Calculated properties

At the DFT (r2SCAN) level, Si-site Te at the interface of TiSi2(111) (C54 structure) with silicon (001) (1.12×10¹⁴ cm⁻²) (remark: an idealized interface; this method failed its lab check) shows a relative substitution energy, Si site, C54-TiSi2 bulk, vs. main interface site of 1.27 eV.